Crystal, Space group, System, Theory, Result
Sn2SeTe, "Pmn2_1, No. 31", -, r2SCAN+rVV10, maximum distance from Sn to its first-shell neighbors 2.968 angstrom
Al2SrBaF10, "C2, No. 5", in the unit cell of BaSrGa2F10, HSE06, average electron effective mass 0.55 m_0
Ta4RuCo4Ni, P4/mmm, -, LDA, density of electronic states g(E) within roughly 0.2 eV on either side of the Fermi level 1.215 states/eV per atom; spin polarization near EF 0.49 %; largest local magnetic moment (spin contribution) 0.446 μB
C6H11NO5, "P1, No. 1", 4 GPa, DD-PBE0, computed lowest direct bandgap 8.605 eV